First-principles data

According to r²SCAN, rhombohedral NiGaGe (R-3m) has a mean imaginary part of the interband dielectric function from 800 to 2500 nm of 20.

At the r²SCAN level, tetragonal La2PdCu3Zn4 (P-4m2) shows an absorption cross section per particle volume (C_abs/V) for a small sphere immersed in water, 400 to 700 nm of 26 μm²/μm³ and an absorption cross section per particle volume (C_abs/V) for a small sphere immersed in water, 700 to 1350 nm of 3.7 μm²/μm³.

At the r²SCAN level, Ba2SrPd4Sn3 (P-4m2) shows an absorption cross section per particle volume (C_abs/V) for a small sphere immersed in water, 400 to 700 nm of 24 μm²/μm³ and an absorption cross section per particle volume (C_abs/V) for a small sphere immersed in water, 700 to 1350 nm of 8.4 μm²/μm³.

At the r²SCAN+rVV10 level, monoclinic RbTl2TcBr8 (P2/m) shows an electric field gradient (EFG) Vzz at rubidium nuclei of 2.42 ×10²¹ V/m², a rubidium electric field gradient (EFG) asymmetry parameter of 0.03, an unsigned quadrupole coupling constant (QCC) of Rb of 7.80 MHz, a frequency of the uppermost Rb NQR line of 3.90 MHz, an electric field gradient (EFG) Vzz at thallium nuclei of -9.87 ×10²¹ V/m² and a thallium electric field gradient (EFG) asymmetry parameter of 0.17.

At the r²SCAN level, tetragonal LaScMgSn2 (I-4m2) shows a reflectance at 450 nm of 39 %, a reflectance at 550 nm of 46 %, a reflectance at 633 nm of 48 % and a reflectance at 650 nm of 48 %.

At the r²SCAN level, monoclinic La3Co4Ga2 (C2/m) shows an enthalpy of formation of -0.2 eV per atom.

At the r²SCAN+rVV10 level, orthorhombic CsBa2LaBr8 (Pmmm) shows an electron density-of-states effective mass of 24 m_0, a NC (300 K) of 3e+21 cm^-3, an energy separation between the two lowest conduction bands of 0.00 eV, an effective hole mass of 1.5 m_0, a hole density-of-states effective mass of 4.1 m_0 and an effective density of states at the valence band edge at 300 K of 2.1e+20 cm^-3.

According to r²SCAN+rVV10, CoAl2Se4 (R-3m) has a V/N of 23 Å^3/atom.

At the r²SCAN level, orthorhombic Ti6Pd5Pt (Immm) shows an elastic shear modulus of 67.9 GPa, a Young's modulus E of 180 GPa, a transverse contraction ratio of 0.33, a ρ of 9.10 g/cc, a hydrostatic bulk modulus of 171 GPa and an elastic anisotropy (universal index) of 1.0.

At the r²SCAN level, monoclinic CaPt2Sb2 (P2_1/m) shows an optical dielectric constant (real part, 633 nm) of -4.9 and an imaginary part of the dielectric function at 633 nm of 12.

According to r²SCAN+U+rVV10, trigonal TlGeVCl6 (P312) has a V spin moment magnitude (with SOC) of 1.79 Bohr magnetons and a total spin mag. moment incl. SO coupling of 2.00 μB per formula unit.

At the r²SCAN+rVV10 level, orthorhombic ordered W0.5Mo0.5S2 (Amm2) shows a mh* along a of 0.68 m_0, a hole effective mass along b of 0.78 m_0 and a c-axis hole mass mh,c of 0.88 m_0.

According to r²SCAN+rVV10, Na2CaUTe4 (P2/m) has a theoretical SOC-corrected band gap of 0.00 eV.

According to r²SCAN+rVV10, monoclinic Ge2AsTe4 (C2/m) has an elastic shear modulus of 20.2 GPa, a Young's modulus E of 52.7 GPa, a transverse contraction ratio of 0.30, a ρ of 6.20 g/cc, a hydrostatic bulk modulus of 43.8 GPa and an elastic anisotropy (universal index) of 0.53.

At the r²SCAN+rVV10 level, the 121Sb Mössbauer effect in tetragonal CaIn2Sb (I-4m2) shows a Sb Mössbauer isomer shift with respect to InSb of -1.26 mm/s, a nuclear quadrupole coupling constant of antimony of 1.60 mm/s, an electric field gradient (EFG) Vzz at antimony nuclei of -3.66 ×10²¹ V/m² and an antimony electric field gradient (EFG) asymmetry parameter of 0.00.

According to r²SCAN+rVV10, lorandite (TlAsS2) has an electron effective mass in a direction tilted 6 degrees from the perpendicular to the ab plane of 0.28 m_0, an electron effective mass at 6° from the a axis of 1.3 m_0 and an electron effective mass along the b axis of 2.7 m_0.

At the HSE level, triclinic C32H36Br2N4 (P-1) shows a theoretical minimum direct band gap of 1.67 eV and a theoretical SOC-corrected band gap of 1.53 eV.

At the r²SCAN with spin–orbit coupling level, cubic LiRaH3 (Pm-3m) shows a valence-band spin splitting of 0.00 meV, a spin-splitting parameter α of the valence band of 0.00 eV Å, a magnitude of the conduction-band spin splitting of 0.00 meV and a spin-splitting coefficient αCB of 0.00 eV Å.

At the HSE level, tetragonal AgGa5Se4S4 (P-42m) shows a theoretical minimum direct band gap of 1.82 eV and a theoretical SOC-corrected band gap of 1.49 eV.

At the r²SCAN level, ferroelectric LiTaO3 (R3c) shows a linear pressure coefficient of Eg of 22.3 meV/GPa, a theoretical volumetric deformation potential of the energy gap of -2.96 eV, a theoretical rate of change of the minimum vertical gap with the natural logarithm of volume of -3.24 eV and a hydrostatic bulk modulus of 133 GPa. Experimentally, LiTaO3 (R3c) has a bulk modulus of 125.9 GPa (single crystal, 298 K, constant E, Reuss value from measured single-crystal elastic constants).

According to r²SCAN, monoclinic Rb3VO3Se (P2_1/m) has a dNN(V–O) of 1.69 angstrom, a dNN(V–Se) of 2.38 angstrom and a dNN(Rb–O) of 2.78 angstrom.

At the r²SCAN level, tetragonal Ti2MnGa (P4/mmm) shows a volume magnetization μ0M of 0.28 T and a spin polarization of the density of states at the Fermi level of -22 %.

According to r²SCAN, tetragonal Sc2NiZnC (P4/mmm) has an unscreened Drude plasma energy of 3.70 eV, a minimum principal-axis bare plasma energy ħω_p,min of 3.49 eV, a lowest volume plasmon energy Ep of 14.25 eV, an opaque-surface solar absorptance α_sol of 47 %, a daylight transmission at 10 nm thickness of 29 % and a width of the photon-energy range with hyperbolic dispersion of 0.00 eV.

At the r²SCAN level, cubic Cr3RuN (Pm-3m) shows a largest sphere-integrated spin magnetic moment of 2.06 Bohr magnetons.